Simulation summary

Compound  Space group  expt.  Theory  Remark  Result
potassium sulfite  P-3m1  -  r2SCAN  -  distance to the next valence band 0.03 eV
VS2O8Cl  C2/m  -  r2SCAN+rVV10 shifted to the HSE06 gap  -  refractive index at 589 nm (nearly perpendicular to the ab plane) 2.05; refractive index at 589 nm (along b) 2.31; refractive index at 589 nm (at 6° from a) 2.39
Zn6Mg6Y  Immm  -  r2SCAN  -  permittivity at 633 nm (ε1) -25; permittivity at 633 nm (ε2) 32
V2CrSe6  C2/m  -  r2SCAN+rVV10  -  plasma frequency 1.55 eV; rms Fermi velocity 2.23 ×10⁵ m/s; resistivity times mean free path 52.1 ×10⁻¹⁶ Ω m²; lowest plasma frequency 0.33 eV; highest plasma frequency 2.15 eV; resistivity times mean free path along best axis 29.6 ×10⁻¹⁶ Ω m²
PdRhBa2  P21/m  -  r2SCAN  -  interband ε2 (3 eV) 13; interband ε2 (5 eV) 3.9
Ti5Pb5O14  P1  -  r2SCAN+U  -  distance to the next valence band 2.09 eV
Ag2K2GeS4  Fddd  -  r2SCAN  -  mean electron mass 0.32 m_e
MgO  Ibam  MgO (Fm-3m): refractive index = 1.736 (mean index), refractive index = 1.7 (infrared material)  r2SCAN shifted to the HSE06 gap  -  refractive index at 589 nm (along a) 1.65; refractive index at 589 nm (along b) 1.64; refractive index at 589 nm (along c) 1.63
B82-Zr2Al  P63/mmc  -  r2SCAN  -  unscreened plasma energy of free electrons 3.87 eV; least unscreened plasma energy over polarisations 3.46 eV; lowest plasmon 15.60 eV; sunlight absorbed by an opaque piece 46 %; daylight through a 10 nm film 22 %; width of hyperbolic range 0.00 eV
SnRhCoSc  F-43m  -  r2SCAN  -  states at the Fermi level per eV per atom of its element (Sc 3d) 0.32; states at the Fermi level per eV per atom of its element (Co 3d) 0.21; states at the Fermi level per eV per atom of its element (Rh 4d) 0.24; states at the Fermi level per eV per atom of its element (Sn 5s) 0.019; states at the Fermi level per eV per atom of its element (Sn 5p) 0.21
AuKCl2  R-3m  -  r2SCAN+rVV10  -  electrons per atom (filled shells, K 3p) 6.0; band centre from the valence band top (filled shells, K 3p) -12.41 eV; electrons per atom (filled shells, Au 5d) 9.6; band centre from the valence band top (filled shells, Au 5d) -1.87 eV; electrons per atom (filled shells, Cl 3p) 5.6; band centre from the valence band top (filled shells, Cl 3p) -2.45 eV
CdK2GeSe4  I-42m  -  r2SCAN+rVV10  -  energy of formation -0.96 eV/atom
Al3Au4Zr  R-3m  -  r2SCAN  -  nearest neighbours (Au–Al) 2.60 Å; nearest neighbours (Zr–Au) 2.91 Å
OsPb2Tl2O6  C2/m  -  HSE06  -  calculated band gap 0.00 eV
CoFe  P4mm  -  r2SCAN  -  mean Bader charge (Fe) 0.20 e; mean Bader charge (Co) -0.20 e
LaMgPd4Sb2  R-3m  -  r2SCAN  metallic, and in good metals electrons carry most of the heat  bulk over shear modulus 3.62; longitudinal sound speed 3.96 km/s; transverse sound speed 1.78 km/s; mean sound speed 2.01 km/s; Debye temperature 221 K; minimum lattice thermal conductivity 0.57 W/(m K)
MnSbTe2I  C2/m  -  r2SCAN+rVV10  -  nearest neighbours (Mn–Te) 2.81 Å; nearest neighbours (Sb–Te) 2.83 Å; nearest neighbours (Mn–I) 2.89 Å
CuSrBaGeSi2  Fmmm  -  r2SCAN  -  energy of formation -0.54 eV/atom
Ti2MnSi2  Immm  -  r2SCAN  -  electrons per atom (filled shells, Ti 3d) 3.0; band centre from the Fermi level (filled shells, Ti 3d) -1.64 eV; electrons per atom (filled shells, Mn 3d) 5.8; band centre from the Fermi level (filled shells, Mn 3d) -2.66 eV; electrons per atom (filled shells, Si 3p) 3.1; band centre from the Fermi level (filled shells, Si 3p) -3.68 eV
Pu2CrNaN4  Cmcm  -  r2SCAN  -  calculated band gap with spin-orbit coupling 0.00 eV
FePO4F  C2/c  -  r2SCAN+U  -  elastic constant (C46) -3.0 GPa
Cu2Pd2As  C2/c  -  r2SCAN  -  quadrupole coupling size (As) 42.5 MHz; highest NQR line (As) 22.1 MHz
ZnFe(CO3)2  P-1  -  HSE06  -  calculated least direct gap 4.00 eV
Zn2CuPd  Fm-3m  -  r2SCAN  -  states at the Fermi level 0.30 per eV per atom
CuFeAsO6  C2/c  -  r2SCAN+U  -  mean electron mass 2.40 m_e
Zr5Mg  P-62m  -  r2SCAN  -  volume 23.1 Å³/atom
ScBa2GeS5  Cmc21  -  r2SCAN+rVV10  -  elastic constant (C11) 122 GPa; elastic constant (C12) 31.0 GPa; elastic constant (C13) 33.2 GPa; elastic constant (C22) 64.0 GPa; elastic constant (C23) 32.2 GPa; elastic constant (C33) 61.1 GPa
SrNi4As3  P4/mmm  -  r2SCAN  -  width of hyperbolic range 0.00 eV; mean interband ε2 from 800 to 2500 nm 32
Sr2CaCu6(BO3)6  C2  -  r2SCAN+U  -  net moment 0.00 μB/atom
SrAl2(P2O7)2  P-1  -  r2SCAN shifted to the HSE06 gap  -  onset of direct absorption at 1 per μm 8.06 eV; calculated onset above band gap 0.78 eV; onset of direct absorption at 10 per μm 9.17 eV; direct absorption at 589 nm 0.00 per μm; efficiency of an ideal solar cell 0.5 μm thick by direct absorption 0.0 %
PbCdC2O6  R-3  -  r2SCAN  -  mean electron mass 0.64 m_e
CsMgFe2Cl8  P-1  -  r2SCAN+U+rVV10  -  field gradient Vzz (Cs) 6.50 ×10²¹ V/m²; field gradient's asymmetry (Cs) 0.87; quadrupole coupling size (Cs) 0.539 MHz; highest NQR line (Cs) 0.106 MHz; field gradient Vzz (Mg) -0.26 ×10²¹ V/m²; field gradient's asymmetry (Mg) 0.61